DFT results

1. CaF2 [Fm-3m], Be migration by the interstitial mechanism, path: the lowest for long-range travel, charge +2: r²SCAN (remark: a rival form or path lies close; not checked against measurements) migration volume ΔV_m = ∂E_m/∂P 0.1 Å³, minimum ∂E_m/∂ε_biax over orientations, (001) plane, tensile strain positive -22 meV/%, highest slope of migration energy vs. tensile biaxial strain in the (001) plane among hop orientations 10 meV/%, min. dE_m/dε over orientations (uniaxial stress ∥ [110], tensile ε > 0) -36 meV/%, maximum strain derivative of the migration barrier over orientations, uniaxial stress along [110] (tensile strain positive) 42 meV/%